Computed values

Al8SbAs7 (space group F-43m), S_Sb defect, ordered alloy; DFT-HSE06; closest sulfur–aluminum distance, charge state +1 2.46 Å; off-center distance of the S dopant, charge state +1 0.00 Å